Formula; Symmetry; System; Functional; Remark; Result; experiment
NaCl-type PuSb; -; (001) facet, thickness t = 9.2 Å; r2SCAN; -; electron work function 3.95 eV; -
trigonal CdPb₂STe₂; P3̄m1, No. 164; (112̄0) facet, thickness t = 6.5 Å; r2SCAN; -; electron affinity 4.00 eV; -
ZnTa₈; -; film, in (110) orientation,, thickness ≈ 14 Å; LDA; -; electron work function 5.04 eV; -
tetragonal InAu₂Mg₃; P4/mmm, No. 123; (101) facet, thickness t = 9.5 Å; r2SCAN; -; electron work function 3.87 eV; -
rhombohedral Zn₄RbP₃; R3̄m, No. 166; neutral vacancy on the P sublattice (VP) (4-fold site), 32-atom supercell; r2SCAN; doubtful: the moment doesn't fit the electron count, so bands are partly filled on this k-mesh; "total spin moment ms of the cell 0.778 μ_B; max. atomic spin moment ms 0.093 μ_B"; -
orthorhombic Ni₂TaSi₂; Fmmm, No. 69; -; LDA; -; calculated band-gap energy 0.00 eV; -
Zr₅CaN₆; -; film, in (010) orientation,, ≈15-Å-thick layer, film plane {110} in the underlying cubic frame, outermost N exchanged for O; PBEsol; -; density of states within about 0.2 eV of the Fermi energy 0.434 states/eV per atom; -
Sc3Pt2Al; Immm; (100) surface, 7.1 Å film; HISS+SOC; -; density of states within about 0.2 eV of the Fermi energy 0.472 states/eV per atom; -
tetragonal SnAg₄; I4/m, No. 87; (101) facet, thickness t = 3.5 Å; r2SCAN; -; surface formation energy 0.92 J/m²; -
β-InSe; P6₃/mmc, No. 194; -; r2SCAN+rVV10; -; "lattice constant a 4.021 Å; c-axis lattice parameter 16.95 Å"; a = 4, c = 16.62 Å (β, exfoliated flakes, X-ray diffraction)
orthorhombic YbCs₂BrCl₃; Immm, No. 71; -; r2SCAN; -; mean atomic volume 36.8 Å³ per atom; -
rhombohedral VTa₂C₂; R3̄m, No. 166; (112̄0) facet, thickness t = 6.1 Å; HSE06; -; electron work function 3.45 eV; -
monoclinic ZrHfSe₃Te; C2/m, No. 12; two-dimensional (2D) nanosheet, layer count 2; LDA; -; electron work function 5.43 eV; -
orthorhombic Bi₂SSe₂; Pnma, No. 62; (001) facet, thickness t = 5.8 Å; HISS; -; ionization potential (IP) 5.82 eV; -
triclinic Sn₃Si₄C₃; P1, No. 1; neutral O in an interstitial position (Oᵢ), 30-atom supercell; SG4; -; density of states within about 0.4 eV of the Fermi energy 0.174 states/eV per atom; -
Co3Ni; P63/mmc; neutral Ni vacancy, 24-atom cell, Co-rich; vdW-DF2; doubtful: it includes the strain energy of another functional's geometry; ΔEf 1.03 eV; -
tetragonal Au₉MnMg₂; P4/mmm, No. 123; neutral vacancy on the Au sublattice (VAu) (site 2 of 4), 24-atom cell, μi = μi(pure element); PBEsol; -; ΔEf 0.80 eV; -
tetragonal Ni₄SrP₂; P4₂/mnm, No. 136; (001) facet, thickness t = 5.2 Å; vdW-DF-cx; doubtful; density of states within about 0.2 eV of the Fermi energy 0.778 states/eV per atom; -
hexagonal Al₆Sr₅; P6̄m2, No. 187; -; HSE06; -; density of states within about 0.4 eV of the Fermi energy 0.514 states/eV per atom; -
monoclinic MoVTi₆C₆N₂; Pm, No. 6; -; PET-OMAD-S (machine-learned potential); -; bulk elastic modulus 265 GPa; -
Mg4Rh2Ag3; P-3m1; -; OFR2; -; density of states within about 0.2 eV of the Fermi energy 0.312 states/eV per atom; -
Ti2CoCuAl4; R-3m; neutral Cu-on-Ti antisite, 32-atom cell, from the pure elements; HSE06; doubtful: it includes the strain energy of another functional's geometry; ΔEf -1.73 eV; -
KPtF6; R-3; (11-20) surface, 3.7 Å film; SevenNet-0 (machine-learned potential); -; surface formation energy 0.12 J/m²; -
FeGe3; P-1; neutral Ge vacancy (site 2 of 3), 32-atom cell, Fe-rich; r2SCAN+rVV10; doubtful: it includes the strain energy of another functional's geometry; ΔEf 0.84 eV; -
SrIrRh2Ga4; R-3m; (10-10) surface, 6.1 Å film; vdW-DF3-opt1; doubtful: it includes the strain energy of another functional's geometry; surface formation energy 1.55 J/m²; -
tetragonal Al₆CrHf; P4/mmm, No. 123; Ni atom occupying a Cr lattice site (NiCr), on 1 of 4 sublattice sites; r2SCAN; -; "lattice constant a 3.878 Å; c-axis lattice parameter 8.342 Å; mean dopant–neighbour distance over the 12 closest atoms 2.762 Å; atomic volume change ΔΩ/Ω0 -1.123 %"; -
PtCo₂Si₂; -; film, in (100) orientation,, thickness t ≈ 13 Å (ordered-cell indices); PBEsol; -; "lattice constant a 2.660 Å; b-axis lattice constant 6.599 Å; mean nearest-neighbour (NN) spacing 2.341 Å; thickness between the outermost atoms 11.78 Å"; -
tetragonal Cu₂MgSiSe₄; I4̄2m, No. 121; (100) facet, thickness t = 14.2 Å; PBEsol; -; ionization potential (IP) 5.75 eV; -
orthorhombic UPO₄Cl; Cmcm, No. 63; (001) facet, thickness t = 3.5 Å; PBEsol; -; max. atomic spin moment ms 1.715 μ_B; -
orthorhombic Rh₂CaB₂; Fddd, No. 70; (010) facet, thickness t = 4.6 Å; LDA; -; electron work function 4.49 eV; -
orthorhombic AlGa₂Ca; Pnma, No. 62; neutral Ca antisite on the Ga site (CaGa) (4-fold site), 32-atom supercell; HISS; -; density of states within about 0.4 eV of the Fermi energy 0.188 states/eV per atom; -
HfZrBiSb; P-3m1; Ge substituting for Sb (next to 6 Zr), 1 in 8; LDA+SOC; -; density of states within about 0.4 eV of the Fermi energy 0.388 states/eV per atom; -